Computed values

HSE12 gives Ti2Pd3Au4 [C2/m] a theoretical band gap Eg of 0.00 eV. HSE06 predicts that the (101) surface plane of tetragonal Ta₄CoSi [P4/mcc] (5.8 Å film) has a theoretical band gap Eg of 0.00 eV. HSE06 gives orthorhombic ZrTiVN₄ [Cmc2₁] a V/N of 10.0 A^3/atom. vdW-DF3-opt1 predicts that Pt4Cu5Ge [P-1] has a D(E) averaged from about 0.4 eV below to about 0.4 eV above EF of 0.342 states/eV per atom. PBEsol predicts that monoclinic Au₅In₂ [C2/c] has a min. internuclear distance of 2.851 angstrom. MACE-MPA-0 (machine-learned potential) gives iridium-site platinum in cubic V₂MoIr [Fm3̄m] (1 in 8) an energy of substitution of 0.18 eV. r²SCAN gives a neutral Ni-on-Si antisite (next to 5 Ni, 2 Ru and 6 Si) in RuNi3Si4 [R3] (32-atom cell, from the pure elements) a ΔEf of -0.19 eV. rVV10 predicts that a free-standing 2D crystal of rhombohedral NbPo₂H [R3m] (3 layers) has an electron affinity χ of 3.86 eV. r²SCAN+SOC gives the (100) surface plane of monoclinic Mg₂Pd₂In₃ [C2/m] (13.7 Å film) (remark: doubtful) a D(E) averaged from about 0.2 eV below to about 0.2 eV above EF of 0.451 states/eV per atom. PET-OMAD-S (machine-learned potential) gives the (101) surface plane of tetragonal Mg₃Rh₂Cu [P4/mmm] (11.9 Å film) a surface energy σ of 1.68 J/m². GFN1-xTB (tight binding) predicts that cobalt-site cadmium in hexagonal CoNb₃S₆ [P6₃22] (1 in 4) has a D(E) averaged from about 0.4 eV below to about 0.4 eV above EF of 0.975 states/eV per atom. HSE06 predicts that bismuth-site rhenium in hexagonal Bi₂Ge₃O₉ [P6₃/m] (1 in 4) (remark: doubtful: two programs disagree under PBEsol) has a largest on-site spin moment of 1.178 μ_B.